Formula; Symmetry; Method; Result
tetragonal copper beryllium bromide (CuBeBr3); #136; r2SCAN+rVV10; "theoretical density 4.31 g cm⁻³; energy above the convex hull of competing phases 20 meV/atom; energy of cohesion 3.30 eV atom⁻¹"
CuI doped to 10^16 cm⁻³ with selenium and grown at 350 °C with the anion chemical potential a fraction 0.69 of the way from the anion-poor to the anion-rich limit; -; VASP (PBEsol with hybrid band edges); "base-10 logarithm of the hole concentration per cm³ 19.05; log₁₀(compensating charge density/cm⁻³) 18.18; log10 of the solid solubility limit in atoms/cm³ 17.27; dopant supersaturation -0.0789 eV"